V<sub>5</sub>W<sub>3</sub>Pd<sub>4</sub> [I4mm, No. 107], I4mm ordered phase, 67% dissimilar pairs by PET-OMat-S (machine-learned potential) → relative energy vs. the I4mm ordering with 50% heteroatomic pairs -38.54 meV atom⁻¹